DFT results

Q: What does HSE06 on r²SCAN geometries give for a Ga atom (bonded to 4 O; 2.35 Å from the defect) at interstitial H (charge +1; as a hydroxyl; nearest metals Ga at 2.3 Å, Ga at 2.6 Å, In at 2.7 Å, Ga at 2.9 Å and Ga at 3.1 Å) in low-density a-InGaZnO₄ (ρ = 4.75 g/cm³) (remark: such values missed their lab check; a learned potential made the glass; includes a lasting rearrangement of the glass)?
A: The C_Q(⁷¹Ga) is 16.9 MHz.

Q: What does HSE06 on r²SCAN geometries give for a Ga atom (bonded to 4 O; 2.98 Å from the defect) at interstitial H (charge -1; as a hydroxyl; nearest metals In at 2.4 Å, Ga at 2.5 Å, In at 2.5 Å, In at 2.7 Å and Ga at 3.0 Å) in indium gallium oxide (amorphous, 1 In per 1 Ga) (remark: such values missed their lab check; a learned potential made the glass; metals trap two of the electrons, and in HSE06 such forms are almost never as stable as charge +1; includes a lasting rearrangement of the glass)?
A: The C_Q(⁷¹Ga) is -13.9 MHz.

Q: What does HSE06 on r²SCAN geometries give for a Ga atom (with a share of the trapped electrons; neighbours O at 1.88, 1.91 and 1.95 Å; nearest metal Ga at 2.51 Å; 3.58 Å from the defect) at interstitial H (charge -1; as a hydroxyl; nearest metals Ga at 2.4 Å, Ga at 2.6 Å, Ga at 2.7 Å, Ga at 2.8 Å and Ga at 2.9 Å) in amorphous Ga₂O₃ (remark: such values missed their lab check; a learned potential made the glass; metals trap two of the electrons, and in HSE06 such forms are almost never as stable as charge +1; includes a lasting rearrangement of the glass; the sign means little, as η is near 1)?
A: The C_Q(⁷¹Ga) is 25.7 MHz and the η (EFG) is 0.99.

Q: What does HSE06 on r²SCAN geometries give for a Ga atom (bonded to 4 O; to 5 O without the defect; 3.04 Å from the defect) at interstitial H (charge -1; as H on metal; nearest metals Ga at 1.7 Å, In at 1.9 Å, In at 3.0 Å, Ga at 3.0 Å and In at 3.2 Å) in amorphous phase of In-Ga-Zn-O with 2:1:2 cation stoichiometry (remark: such values missed their lab check; a learned potential made the glass; usually not the lowest form at this charge)?
A: The C_Q(⁷¹Ga) is 32.8 MHz.

Task: estimate the LAK on r²SCAN geometries result for a Ga atom (neighbours O at 1.85, 1.88 and 1.92 Å; H at 1.56 Å; nearest metal Zn at 2.88 Å; 1.56 Å from the defect) at interstitial H (charge -1; as H on metal; nearest metals Ga at 1.6 Å, Zn at 2.1 Å, In at 2.7 Å, Zn at 3.2 Å and Ga at 3.3 Å) in amorphous phase of In-Ga-Zn-O with 1:3:6 cation stoichiometry (remark: such values missed their lab check; a learned potential made the glass; usually not the lowest form at this charge; includes a lasting rearrangement of the glass).
Answer: C_Q(⁷¹Ga) -23.0 MHz and η (EFG) 0.26

Q: What does HSE06 on r²SCAN geometries give for a Ga atom (bonded to 4 O; 3.54 Å from the defect) at an O vacancy (charge +2; the missing O was bonded to 3 In and 1 Ga; nearest metals Ga at 2.1 Å, In at 2.4 Å, In at 2.6 Å, Ga at 3.2 Å and In at 3.3 Å) in indium gallium oxide (amorphous, 2 In per 1 Ga) (remark: such values missed their lab check; a learned potential made the glass)?
A: The C_Q(⁷¹Ga) is 22.7 MHz.

Task: estimate the r2SCAN meta-GGA result for a Ga atom (bonded to 4 O at 1.84 to 1.88 Å) in amorphous In-Ga-Zn oxide (In:Ga:Zn = 3:1:2) (defect-free, quenched sample 6) (remark: such values missed their lab check; a learned potential made the glass).
Answer: C_Q(⁷¹Ga) 20.4 MHz and η (EFG) 0.07

Q: What does HSE06 on r²SCAN geometries give for a Ga atom (bonded to 4 O; 3.65 Å from the defect) at interstitial H (charge +1; as a hydroxyl; nearest metals Ga at 2.4 Å, In at 2.7 Å, In at 2.7 Å, Ga at 3.0 Å and Zn at 3.3 Å) in amorphous phase of In-Ga-Zn-O with 1:3:2 cation stoichiometry (remark: such values missed their lab check; a learned potential made the glass)?
A: The C_Q(⁷¹Ga) is 14.6 MHz.

Task: estimate the HSE06 on r²SCAN geometries result for a Ga atom (bonded to 5 O at 1.92 to 2.08 Å) in amorphous phase of In-Ga-Zn-O with 1:2:1 cation stoichiometry (defect-free, melt-quenched sample 2) (remark: such values missed their lab check; a learned potential made the glass).
Answer: C_Q(⁷¹Ga) 13.8 MHz

Q: What does r2SCAN meta-GGA give for a Ga atom (bonded to 4 O; 3.67 Å from the defect) at an O vacancy (charge 0; the missing O was bonded to 3 Ga; nearest metals Ga at 1.5 Å, Ga at 1.6 Å, Ga at 2.2 Å, Ga at 3.4 Å and Ga at 3.7 Å) in gallium zinc oxide (amorphous, 5 Ga per 1 Zn) (remark: such values missed their lab check; a learned potential made the glass)?
A: The C_Q(⁷¹Ga) is -17.5 MHz and the η (EFG) is 0.62.

Q: What does r2SCAN meta-GGA give for a Ga atom (bonded to 5 O; to 6 O without the defect; 3.65 Å from the defect) at interstitial H (charge -1; as a hydroxyl; nearest metals In at 2.6 Å, In at 2.7 Å, Ga at 2.9 Å, Ga at 3.0 Å and Ga at 3.2 Å) in amorphous In-Ga oxide (In:Ga = 1:2) (remark: such values missed their lab check; a learned potential made the glass; metals trap two of the electrons, and in HSE06 such forms are almost never as stable as charge +1; includes a lasting rearrangement of the glass)?
A: The C_Q(⁷¹Ga) is -16.2 MHz and the η (EFG) is 0.38.

Q: What does r2SCAN meta-GGA give for a Ga atom (bonded to 4 O; 3.35 Å from the defect) at interstitial H (charge -1; as H on metal; nearest metals In at 1.7 Å, Ga at 2.5 Å, Ga at 2.6 Å, Zn at 3.2 Å and Ga at 3.3 Å) in amorphous phase of In-Ga-Zn-O with 2:2:1 cation stoichiometry (remark: such values missed their lab check; a learned potential made the glass; usually not the lowest form at this charge; includes a lasting rearrangement of the glass)?
A: The C_Q(⁷¹Ga) is -14.6 MHz and the η (EFG) is 0.55.

Q: What does r2SCAN meta-GGA give for a Ga atom (bonded to 4 O; 3.23 Å from the defect) at interstitial H (charge +1; as a hydroxyl; nearest metals In at 2.5 Å, Zn at 2.5 Å, In at 2.7 Å, In at 2.7 Å and Zn at 2.7 Å) in amorphous In-Ga-Zn oxide (In:Ga:Zn = 1:1:2) (remark: such values missed their lab check; a learned potential made the glass)?
A: The C_Q(⁷¹Ga) is 9.8 MHz and the η (EFG) is 0.81.

Task: estimate the HSE06 on r²SCAN geometries result for a Ga atom (bonded to 4 O; 3.71 Å from the defect) at an O vacancy (charge 0; the missing O was bonded to 3 In and 1 Zn; nearest metals Zn at 1.8 Å, In at 1.9 Å, In at 2.1 Å, In at 2.2 Å and In at 3.6 Å) in amorphous phase of In-Ga-Zn-O with 2:1:1 cation stoichiometry (remark: such values missed their lab check; a learned potential made the glass; includes a lasting rearrangement of the glass).
Answer: C_Q(⁷¹Ga) -11.5 MHz

Task: estimate the LAK on r²SCAN geometries result for a Ga atom (bonded to 4 O; 3.14 Å from the defect) at interstitial H (charge -1; as H on metal; nearest metals Ga at 1.7 Å, In at 2.3 Å, Ga at 2.5 Å, In at 2.8 Å and In at 3.1 Å) in indium gallium oxide (amorphous, 1 In per 5 Ga) (remark: such values missed their lab check; a learned potential made the glass; usually not the lowest form at this charge).
Answer: C_Q(⁷¹Ga) 25.7 MHz

Q: What does LAK on r²SCAN geometries give for a Ga atom (bonded to 4 O; 2.70 Å from the defect) at an O vacancy (charge +2; the missing O was bonded to 2 In, 1 Ga and 1 Zn; nearest metals Zn at 2.0 Å, In at 2.3 Å, In at 2.4 Å, Ga at 2.5 Å and Ga at 2.7 Å) in amorphous phase of In-Ga-Zn-O with 4:2:3 cation stoichiometry (remark: such values missed their lab check; a learned potential made the glass; the sign means little, as η is near 1)?
A: The C_Q(⁷¹Ga) is -10.8 MHz.

Q: What does HSE06 on r²SCAN geometries give for a Ga atom (bonded to 4 O; 3.57 Å from the defect) at interstitial H (charge -1; as H on metal; nearest metals Zn at 1.6 Å, Ga at 2.2 Å, Ga at 2.4 Å, Ga at 2.9 Å and Ga at 3.0 Å) in gallium zinc oxide (amorphous, 1 Ga per 1 Zn) (remark: such values missed their lab check; a learned potential made the glass; usually not the lowest form at this charge; the sign means little, as η is near 1)?
A: The C_Q(⁷¹Ga) is 14.1 MHz.